Calculations on AlNbO4 [P-4m2] (5 GPa) with MS2 (remark: doubtful) yield a reciprocal of the direction-averaged inverse hole effective mass of 1.061 mₑ.